Calculated properties

compound; space group; case; lab value; functional; remark; result
CuPd2Nb; #123; -; -; HISS; doubtful: it relaxed to a cell whose proportions differ from the given one's by over 8%; total magnetic moment per atom 0.5 μB per atom
Zn3MgTe2SSe; #38; -; -; hybrid DFT (HSE06); -; volume 26 Å³/atom
K2YScTe4; P2/m; -; -; DFT (PBEsol); doubtful; static dielectric constant 15
tetragonal zirconium oxide; -; -; static permittivity 26 (tetragonal, ceramic, 298 K, at 100 kHz); r²SCAN+D3(BJ); -; static dielectric constant 49
Ga4PAs2Sb; #82; -1% uniaxial strain along [110]; -; hybrid DFT (HSE06); -; "length of lattice vector a 5.715 Å; c-axis length 11.52 Å; ρ 5.134 g/cm3; average nearest-neighbour interatomic distance 2.438 Å; minimum first-shell distance around As 2.448 Å; longest As bond length in the first coordination shell 2.490 Å"
Ru2VZr; #225; -; -; hybrid DFT (HSE06); -; "DOS within ~0.2 eV of EF 0.550 states/eV per atom; average Fermi velocity 4.245 10⁵ m/s; arithmetic mean of the Voigt and Reuss shear moduli 83.03 GPa; Young's modulus E in the Hill approximation 222.6 GPa; elastic modulus C11 384.2 GPa; elastic modulus C12 157.1 GPa"
Sr2CdBr6; P-31m; at 1.5 GPa; -; rev-vdW-DF2; -; volume 32 Å³/atom
AlZnAsS; #160; -; -; MGGAC; -; electron effective mass 0.24 m0